Relaxed structures from a DFT study of these cases:
- cleavage on the (001) plane of Mo2C (Pbcn); ζ-Fe2N-type structure, axes a < c < b
- the (001) surface of Mo2C (Pbcn); ζ-Fe2N-type structure, axes a < c < b, a cut that shares one atomic plane's atoms between the two sides, with C outermost on both sides

They can include metastable forms, forms that only their symmetry keeps from distorting, and reference structures, such as a clean host or a free molecule. Many lattices were held, and may come from another functional. Learned potentials proposed many of the starting structures, and made any amorphous part.

A slab (12 C and 24 Mo atoms), relaxed in r2SCAN with the first 8 atoms held:
36
Lattice="4.7225 0 0 0 6.0528 0 0 0 27.3" pbc="T T F"
C 2.361 0.741 12.35
C 0 3.767 12.35
Mo 1.204 2.289 13.239
Mo 1.158 5.315 13.239
Mo 3.565 0.738 14.067
Mo 3.519 3.764 14.067
C 0 2.286 14.956
C 2.361 5.312 14.956
Mo 3.584 2.231 6.56
Mo 3.5 5.257 6.56
C 2.184 0.754 7.004
C 0.177 3.78 7.004
Mo 1.224 2.308 8.023
Mo 1.138 5.334 8.023
Mo 3.562 0.729 8.833
Mo 3.522 3.755 8.833
C 4.722 2.272 9.75
C 2.362 5.299 9.75
Mo 1.154 0.73 10.624
Mo 1.207 3.756 10.624
Mo 3.515 2.296 11.465
Mo 3.568 5.322 11.465
Mo 1.154 0.731 15.841
Mo 1.207 3.757 15.841
Mo 3.515 2.296 16.682
Mo 3.568 5.323 16.682
C 2.361 0.754 17.556
C 0.001 3.78 17.556
Mo 1.201 2.297 18.472
Mo 1.16 5.324 18.472
Mo 3.585 0.718 19.283
Mo 3.499 3.745 19.283
C 4.545 2.273 20.302
C 2.538 5.299 20.302
Mo 1.222 0.795 20.745
Mo 1.139 3.822 20.745

A slab (12 C and 24 Mo atoms), relaxed in r2SCAN with the first 10 atoms held:
36
Lattice="4.7225 0 0 0 6.0528 0 0 0 28.1" pbc="T T F"
Mo 1.204 2.289 12.35
Mo 1.158 5.315 12.35
Mo 3.565 0.738 13.178
Mo 3.519 3.764 13.178
C 0 2.286 14.067
C 2.361 5.312 14.067
Mo 1.158 0.738 14.956
Mo 1.204 3.764 14.956
Mo 3.519 2.289 15.784
Mo 3.565 5.315 15.784
C 0.249 3.749 6.426
Mo 1.003 5.429 7.235
Mo 1.318 2.363 7.26
Mo 3.571 3.722 7.938
Mo 3.649 0.703 8.051
C 0.046 2.287 8.841
C 2.371 5.312 8.767
Mo 1.214 3.814 9.75
Mo 1.139 0.72 9.789
Mo 3.538 5.295 10.544
Mo 3.542 2.265 10.571
C 2.377 0.737 11.469
C 4.716 3.768 11.456
C 2.355 0.742 16.678
C 0.016 3.763 16.665
Mo 1.176 2.269 17.59
Mo 1.181 5.292 17.563
Mo 3.501 3.746 18.345
Mo 3.575 0.788 18.384
C 2.407 5.313 19.293
C 0.01 2.285 19.367
Mo 1.288 3.73 20.083
Mo 1.21 0.696 20.196
Mo 3.365 2.403 20.899
Mo 3.679 5.389 20.874
C 2.61 0.723 21.708

A slab (12 C and 24 Mo atoms), relaxed in r2SCAN with the first 8 atoms held:
36
Lattice="4.7225 0 0 0 6.0528 0 0 0 27.2" pbc="T T F"
Mo 1.158 0.738 12.35
Mo 1.204 3.764 12.35
Mo 3.519 2.289 13.178
Mo 3.565 5.315 13.178
C 2.361 0.741 14.067
C 0 3.767 14.067
Mo 1.204 2.289 14.956
Mo 1.158 5.315 14.956
C 0.161 2.241 6.417
C 2.201 5.267 6.417
Mo 1.068 0.598 7.206
Mo 1.294 3.625 7.206
Mo 3.554 2.303 7.956
Mo 3.529 5.33 7.956
C 2.348 0.736 8.818
C 0.013 3.762 8.818
Mo 1.223 2.273 9.786
Mo 1.138 5.299 9.786
Mo 3.543 0.761 10.557
Mo 3.54 3.787 10.557
C 4.708 2.289 11.461
C 2.376 5.316 11.461
Mo 3.558 0.752 15.775
Mo 3.526 3.778 15.775
C 0.003 2.293 16.67
C 2.358 5.319 16.67
Mo 1.2 0.786 17.568
Mo 1.162 3.812 17.568
Mo 3.514 2.296 18.377
Mo 3.569 5.323 18.377
C 2.39 0.762 19.332
C 4.693 3.788 19.332
Mo 1.152 2.251 20.104
Mo 1.209 5.278 20.104
Mo 3.792 0.776 20.797
Mo 3.292 3.802 20.797

A slab (12 C and 24 Mo atoms), relaxed in r2SCAN with the first 8 atoms held:
36
Lattice="4.7225 0 0 0 6.0528 0 0 0 27.2" pbc="T T F"
Mo 1.158 0.738 12.35
Mo 1.204 3.764 12.35
Mo 3.519 2.289 13.178
Mo 3.565 5.315 13.178
C 2.361 0.741 14.067
C 0 3.767 14.067
Mo 1.204 2.289 14.956
Mo 1.158 5.315 14.956
C 2.212 2.279 6.423
C 0.149 5.306 6.423
Mo 1.07 0.893 7.205
Mo 1.291 3.919 7.205
Mo 3.547 2.206 7.949
Mo 3.536 5.232 7.949
C 2.349 0.738 8.822
C 0.012 3.764 8.822
Mo 1.224 2.303 9.773
Mo 1.137 5.33 9.773
Mo 3.553 0.722 10.551
Mo 3.531 3.749 10.551
C 4.71 2.271 11.45
C 2.374 5.297 11.45
Mo 3.559 0.755 15.774
Mo 3.525 3.782 15.774
C 0.001 2.299 16.673
C 2.36 5.325 16.673
Mo 1.198 0.79 17.566
Mo 1.164 3.816 17.566
Mo 3.51 2.301 18.376
Mo 3.574 5.328 18.376
C 2.39 0.767 19.331
C 4.694 3.793 19.331
Mo 1.146 2.25 20.101
Mo 1.215 5.277 20.101
Mo 3.793 0.779 20.796
Mo 3.291 3.805 20.796

A slab (12 C and 24 Mo atoms), relaxed in r2SCAN with the first 10 atoms held:
36
Lattice="4.7225 0 0 0 6.0528 0 0 0 28.1" pbc="T T F"
Mo 1.204 2.289 12.35
Mo 1.158 5.315 12.35
Mo 3.565 0.738 13.178
Mo 3.519 3.764 13.178
C 0 2.286 14.067
C 2.361 5.312 14.067
Mo 1.158 0.738 14.955
Mo 1.204 3.764 14.955
Mo 3.519 2.289 15.784
Mo 3.565 5.315 15.784
C 2.14 3.822 6.424
Mo 1.378 2.144 7.229
Mo 1.064 5.209 7.251
Mo 3.537 3.868 7.936
Mo 3.436 0.848 8.06
C 0.016 2.294 8.771
C 2.33 5.308 8.834
Mo 1.225 3.737 9.736
Mo 1.158 0.751 9.788
Mo 3.561 2.263 10.552
Mo 3.553 5.316 10.556
C 0.003 3.775 11.444
C 2.376 0.746 11.461
C 2.364 0.749 16.69
C 0.014 3.772 16.673
Mo 1.192 2.29 17.577
Mo 1.2 5.29 17.582
Mo 3.519 3.778 18.346
Mo 3.586 0.711 18.397
C 4.691 2.281 19.3
C 2.377 5.321 19.362
Mo 1.075 3.874 20.074
Mo 1.176 0.842 20.198
Mo 3.425 2.182 20.883
Mo 3.739 5.17 20.904
C 4.502 0.796 21.709
